DFT results

A Hf atom (in Cl4Hf; bonded to 4 Cl, and to 2 F of the surface) of reacted HfCl4 (turned into Cl4FHf (with F from the slab, on F and Ga)) on GaN(10-10), with one F on each top Ga and one H on each top N (coverage 1.01 per nm²) was studied in r²SCAN+rVV10 (remark: other products may be lower), where its smallest bond length d(Hf–Cl) equals 2.31 Å, its longest Hf–Cl bond length equals 2.89 Å, its smallest r(Hf–F) to a substrate atom equals 1.95 Å, its largest Hf(adsorbate)–F(surface) bond distance equals 2.22 Å and its vertical position with respect to the top non-H surface atom prior to adsorption equals 1.9 Å.